First-principles data

Zr3C (P63/mmc)
functional: r2SCAN meta-GGA
density ρ: 6.30 g/cm3
ΔE vs. competing phases: 53 meV atom⁻¹
atomization energy per atom: 6.67 eV atom⁻¹
density of states at the Fermi level: 0.50 per eV per atom

Cr<sub>2</sub>RuS<sub>5</sub> (P-1)
functional: r²SCAN+rVV10
density ρ: 4.62 g/cm3
ΔE vs. competing phases: 198 meV atom⁻¹
atomization energy per atom: 4.44 eV atom⁻¹
density of states at the Fermi level: 0.01 per eV per atom

BaSrY<sub>2</sub>S<sub>5</sub> (P4/mmm)
functional: r2SCAN meta-GGA
density ρ: 3.62 g/cm3
ΔE vs. competing phases: 230 meV atom⁻¹
atomization energy per atom: 5.24 eV atom⁻¹

Mo<sub>2</sub>MnIr<sub>9</sub> (P6<sub>3</sub>/mmc)
functional: r²SCAN+rVV10
density ρ: 19.31 g/cm3
atomization energy per atom: 7.30 eV atom⁻¹
density of states at the Fermi level: 0.596 per eV per atom

PbBi2MgO8 (P2)
functional: r2SCAN meta-GGA
density ρ: 8.37 g/cm3
ΔE vs. competing phases: 41 meV atom⁻¹
atomization energy per atom: 3.91 eV atom⁻¹

LaIn<sub>3</sub>O<sub>6</sub> (P-3m1)
functional: r2SCAN meta-GGA
density ρ: 6.57 g/cm3
ΔE vs. competing phases: 173 meV atom⁻¹
atomization energy per atom: 4.97 eV atom⁻¹

W<sub>9</sub>Si (P4/mmm)
functional: r2SCAN meta-GGA
density ρ: 18.00 g/cm3
ΔE vs. competing phases: 111 meV atom⁻¹
atomization energy per atom: 7.57 eV atom⁻¹
density of states at the Fermi level: 0.34 per eV per atom

Na2MgSc2Te5 (P3m1)
functional: r2SCAN meta-GGA
density ρ: 4.60 g/cm3
ΔE vs. competing phases: 25 meV atom⁻¹
atomization energy per atom: 3.65 eV atom⁻¹

YRh<sub>2</sub>Hg (P4/mmm)
functional: r²SCAN+rVV10
density ρ: 11.76 g/cm3
atomization energy per atom: 4.77 eV atom⁻¹
density of states at the Fermi level: 0.498 per eV per atom

TiGaSn (I4/mmm)
functional: r2SCAN meta-GGA
density ρ: 6.82 g/cm3
ΔE vs. competing phases: 141 meV atom⁻¹
atomization energy per atom: 3.83 eV atom⁻¹
density of states at the Fermi level: 0.38 per eV per atom

Li<sub>3</sub>Fe<sub>2</sub>O<sub>5</sub> (P-1)
functional: r²SCAN+U
density ρ: 4.14 g/cm3

Ni2SnO4 (Fd-3m)
functional: r2SCAN meta-GGA
density ρ: 6.43 g/cm3
ΔE vs. competing phases: 71 meV atom⁻¹
atomization energy per atom: 4.82 eV atom⁻¹

SrCaAu<sub>2</sub>As<sub>2</sub> (Pmma)
functional: r2SCAN meta-GGA
density ρ: 7.87 g/cm3
ΔE vs. competing phases: 10 meV atom⁻¹
atomization energy per atom: 3.76 eV atom⁻¹
density of states at the Fermi level: 0.03 per eV per atom

Ta<sub>3</sub>Ir<sub>3</sub>Bi<sub>2</sub> (Cm)
functional: r²SCAN+rVV10
density ρ: 15.34 g/cm3
ΔE vs. competing phases: 46 meV atom⁻¹
density of states at the Fermi level: 0.56 per eV per atom

Li<sub>2</sub>Ni<sub>5</sub>MnO<sub>8</sub> (Immm)
functional: r²SCAN+U
density ρ: 5.70 g/cm3
ΔE vs. competing phases: 20 meV atom⁻¹

4H-Ge
functional: r2SCAN meta-GGA
density ρ: 5.29 g/cm3
ΔE vs. competing phases: 8 meV atom⁻¹
atomization energy per atom: 3.87 eV atom⁻¹
experiment: Ge (Fd-3m): density = 5.33 g/cm³ (300 K), cohesive energy = 4.07 eV per atom (heat of sublimation)

RbBeSb (P63/mmc)
functional: r²SCAN+rVV10
density ρ: 4.08 g/cm3
ΔE vs. competing phases: 46 meV atom⁻¹
atomization energy per atom: 2.84 eV atom⁻¹

ZnBe<sub>2</sub>Se<sub>3</sub> (Pna2<sub>1</sub>)
functional: r²SCAN+rVV10
density ρ: 4.74 g/cm3
ΔE vs. competing phases: 16 meV atom⁻¹
atomization energy per atom: 3.82 eV atom⁻¹

Nd<sub>2</sub>Pd<sub>3</sub>Sb<sub>4</sub> (P2<sub>1</sub>/m)
functional: r²SCAN+rVV10
density ρ: 8.72 g/cm3
ΔE vs. competing phases: 25 meV atom⁻¹
density of states at the Fermi level: 0.44 per eV per atom

MgNiFeRuO<sub>6</sub> (R3)
functional: r2SCAN meta-GGA
density ρ: 5.53 g/cm3
ΔE vs. competing phases: 32 meV atom⁻¹
atomization energy per atom: 5.07 eV atom⁻¹

Ge<sub>2</sub>Bi<sub>5</sub> (C2/m)
functional: r²SCAN+rVV10
density ρ: 8.26 g/cm3
ΔE vs. competing phases: 96 meV atom⁻¹
atomization energy per atom: 2.88 eV atom⁻¹
density of states at the Fermi level: 0.07 per eV per atom

SrSnN2 (R-3m)
functional: r2SCAN meta-GGA
density ρ: 6.74 g/cm3
ΔE vs. competing phases: 83 meV atom⁻¹
atomization energy per atom: 4.07 eV atom⁻¹

Sr<sub>3</sub>Cu<sub>4</sub>Tc<sub>2</sub>O<sub>9</sub> (Cmme)
functional: r²SCAN+U
density ρ: 5.26 g/cm3
ΔE vs. competing phases: 167 meV atom⁻¹
density of states at the Fermi level: 0.15 per eV per atom

MgAu (P4<sub>2</sub>/mmc)
functional: r2SCAN meta-GGA
density ρ: 10.53 g/cm3
ΔE vs. competing phases: 70 meV atom⁻¹
atomization energy per atom: 3.11 eV atom⁻¹
density of states at the Fermi level: 0.20 per eV per atom